Computed values

r²SCAN gives PrCuAl$_{3}$ in No. 107 a mean phonon frequency (Pr) of 113 cm-1, a mean phonon frequency (Cu) of 161 cm-1 and a mean phonon frequency (Al) of 254 cm-1.

r2SCAN+rVV10 gives Y$_{2}$SeS$_{2}$ in No. 71 a mean phonon frequency (Y) of 149 cm-1, a mean phonon frequency (Se) of 124 cm-1 and a mean phonon frequency (S) of 238 cm-1.

r2SCAN+rVV10 gives Rb$_{2}$Pt$_{3}$S$_{4}$ in No. 69 a mean phonon frequency (Rb) of 67 cm-1, a mean phonon frequency (Pt) of 113 cm-1 and a mean phonon frequency (S) of 275 cm-1.

r²SCAN gives Bi$_{3}$InO$_{6}$ in No. 148 a mean phonon frequency (Bi) of 103 cm-1, a mean phonon frequency (In) of 170 cm-1 and a mean phonon frequency (O) of 340 cm-1.

r²SCAN gives TiFeAl2 in F-43m a mean phonon frequency (Ti) of 247 cm-1, a mean phonon frequency (Fe) of 181 cm-1 and a mean phonon frequency (Al) of 297 cm-1.

r²SCAN predicts that MoFeSi in F-43m has a mean phonon frequency of 280 cm-1, a Debye temperature of the mean phonon frequency of 537 K, a widest phonon gap of 0 cm-1, a zero point energy of 52.1 meV/atom and an isochoric specific heat at 298 K of 0.355 J/(g K).

r²SCAN gives EuSnF7 in P21 a mean phonon frequency (Eu) of 147 cm-1, a mean phonon frequency (Sn) of 229 cm-1 and a mean phonon frequency (F) of 286 cm-1.

r²SCAN gives TlCu$_{2}$O$_{2}$ in No. 74 a mean phonon frequency (Tl) of 57 cm-1, a mean phonon frequency (Cu) of 181 cm-1 and a mean phonon frequency (O) of 427 cm-1.